Formula	Symmetry	Theory	Remark	Result	measured
AgAl4Cu	P3m1	r²SCAN+D3(BJ)	-	free-carrier plasma energy averaged over all directions 8.136 eV; unscreened plasma energy in the basal plane 7.973 eV; c-axis unscreened plasma energy 8.454 eV; orientation-averaged ρλ product 8.993 10⁻¹⁶ Ω m²; (ρλ)_ab 9.104 10⁻¹⁶ Ω m²; ρ_0λ along c 8.780 10⁻¹⁶ Ω m²	-
Mg2NbO6Y	R3	WC	-	theoretical smallest direct gap 3.749 eV	-
Ca4PbSnTe6	C2/m	LDA	doubtful	conduction-band effective mass 0.12 m₀	-
B4GaN3P2	Cm	PBEsol	-	theoretical E_gap 0.00 eV	-
GaLa2Pt	P4/mmm	TM	-	mean Fermi velocity ⟨v_F⟩ 3.935 10⁵ m/s	-
AlZr2Ti	P4/mmm	PBEsol	-	frequency of the lowest Γ-point optical mode (negative values denote imaginary frequencies) 123.8 cm⁻¹; basal-plane ρ_e-ph at room temperature 46.98 uOhm cm; e-ph resistivity at room temperature (I ∥ c) 63.77 uOhm cm; electron-phonon mass enhancement parameter λ 1.093; electronic mean free path at room temperature 1.997 nm	-
Ge2SnTe3	Cm	PBEsol	-	cell length a 7.390 angstrom; b-axis length 12.81 angstrom; unit-cell parameter c 4.282 angstrom; mass density 6.423 g/cc; average nearest-neighbour interatomic distance 2.865 angstrom; lattice parameter β (conventional cell) 124.4 deg	-
beta-yttrium disilicate	C2/m	r²SCAN+D3(BJ)	-	frequency of the lowest Γ-point optical mode (negative values denote imaginary frequencies) 110.2 cm⁻¹; average ε_∞ 3.061; orientationally averaged refractive index in the long-wavelength limit 1.750	Y2Si2O7 (phase not stated): refractive index = 1.738 (at 589 nm, middle principal value)